First-principles data

diamond cubic Si, H interstitial (Hᵢ), charge 0, spin 1/2, about D3d symmetry, nucleus: Si with 4 Si at 2.36 Å, 6.68 Å from the atom with the most spin, mean of 6 alike by HSE06 (remark: this charge is never the stable one; probably depends on the cell's size) -> Voronoi spin population of the atom 0.001 electrons, site-projected net spin of s character (PAW sphere) 0.001 electrons